Calculated properties

With ωB97M-V/C-PCM//B3LYP-D4, we obtain for the aqueous cleavage of the Si-O bond of Si(OH)F2-OSiH3 (a cluster model of SiO2) by OH⁻ (6 further explicit waters, etchant at 1 mol/L, associative path) (remark: this method missed its lab check) a Gibbs free energy of the product complex relative to the separated reactants at 25 °C of -32.8 kJ/mol. With ωB97M-V/SMD//B3LYP-D4, we obtain for HF/H₃PO₄ cleavage of the Si-O bond in Si(OH)₂F-OH in water (3 further explicit waters, etchant at 1 mol/L, its parts already together, associative path) (remark: this method missed its lab check) a Gibbs free energy of the product complex relative to the separated reactants at 25 °C of -1.0 kJ/mol. With LC-ωPBE-D3(BJ)/SMD//B3LYP-D4, we obtain for the aqueous cleavage of the Si-N bond of Si(CH2SiH3)(OH)2-NHSiH3 (a cluster model of SiCN) by F⁻ with NH4⁺ (3 further explicit waters, etchant at 1 mol/L, its parts already together, associative path) (remark: this method missed its lab check) a Gibbs free energy of the product complex relative to the separated reactants at 25 °C of -0.5 kJ/mol. With r²SCAN-D4/SMD//B3LYP-D4, we obtain for H₃PO₄-induced splitting of Ge(OGeH₃)₂(OH)-OGeH₃ (GeO₂ model cluster) at its Ge–O bond under aqueous conditions (3 further explicit waters, etchant at 1 mol/L, associative path) (remark: this method missed its lab check) a Gibbs free energy of the product complex relative to the separated reactants at 25 °C of 9.6 kJ/mol.